InZn2PS2 [No. 29] was studied in r2SCAN+rVV10, where its magnetization M equals 0.00 μ_B/atom.
The (411) surface of Th3N4 [No. 220] was studied in DFT (r2SCAN), where its surface energy σ equals 1.40 J/m².